Calculated properties

Within transition-state theory on optB88-vdW//r²SCAN+rVV10, the reaction [C4H9S]* + MoO2Br2 → Br* + [C4H9S]MoO2Br* at a full inhibitor layer of butanethiol (bound by BuSH → C4H9S* + ½ H2; 5.6 per nm²), less one molecule per cell, on bare TiN(100) (1.78 nm² cell, gas at 10 Pa) (remark: not checked against measurements; a higher saddle may lie on the way; from a constrained structure, not a true saddle; its electronic state is in doubt; the reference layer relaxed to a lower form; the top is only an upper limit; the top may be a constrained point on the way into the layer; the top of the way in, as none of the reaction's own was located; with estimated vibrations) is found to have a log10 of the rate constant of the reaction from the adsorbed state in s⁻¹ (400 °C) of 6.4 and a log10 of the forward rate per site in s⁻¹, ignoring the reverse reaction (400 °C) of -3.3. Within transition-state theory on rev-vdW-DF2//r²SCAN+rVV10, the reaction Si-H* + Ru(PhEt)(Et-chd) → Si-Ru(PhEt)(Et-chd·H)* (Ru(PhEt)(Et-chd) = (1-ethyl-1,4-cyclohexadiene)(ethylbenzene)ruthenium) on α-cristobalite SiO₂(101) surface with 4.9 Si-H groups per nm² (1.63 nm² slab cell, gas phase at 10 Pa) (remark: this method missed its lab check on sticking probabilities; a lower path may exist; with estimated vibrations) is found to have a log10 of the rate constant of the reaction from the adsorbed state in s⁻¹ (250 °C) of -2.1.